First-principles data

compound, space group, case, theory, result, lab value
marshite (CuI), -, -, r²SCAN+rVV10, incompressibility 47 GPa, bulk modulus = 35.5 GPa
Mn2Ga2Si, P-3m1, "double counting: fixed, kelvin: 600", r²SCAN+DMFT at 600 K with a fixed double counting, magnetic-ion share of the DMFT DOS at the gap edge where that share is smaller (0 if gapless or if a wide band sets the gap) 0.00 %, -